DFT results

- hexagonal Sb3 Zn1 Zr5 (space group P6_3/mcm, #193): r2SCAN shear elastic modulus 75 GPa, Young's modulus E 187 GPa
- Sc2NbAlB8 (space group P6/mmm): r2SCAN shear elastic modulus 161 GPa, Young's modulus E 388 GPa
- monoclinic C2 Nb1 Ti2 (space group C2/c, #15): PBEsol shear elastic modulus 129 GPa, Young's modulus E 317 GPa
- orthorhombic Bi1 Co1 O3 (space group Pnma, #62): r2SCAN+U shear elastic modulus 69 GPa, Young's modulus E 181 GPa